First-principles data

LDA gives a neutral Ga vacancy (site 2 of 2) in In2Ga3P5 in I-4m2 (30-atom cell, from the pure elements) (remark: doubtful: it includes the strain energy of another functional's geometry) a formation energy of 4.65 eV.